Task: estimate the DFT (r2SCAN) result for Ta2NbGe6 [C222].
Answer: Fermi-level DOS including spin-orbit effects 0.40 per eV per atom